Calculated properties

| Crystal | Symmetry | Case | Method | Maximum power factor divided by relaxation time at 300 K [×10¹⁰ W/(m K² s)] | Maximum power factor divided by relaxation time at 600 K [×10¹⁰ W/(m K² s)] | Maximum power factor divided by relaxation time at 900 K [×10¹⁰ W/(m K² s)] |
|---|---|---|---|---|---|---|
| Ca6HfO8 | Fm-3m | electrons | r2SCAN + spin-orbit coupling | 11 | 32 | 59 |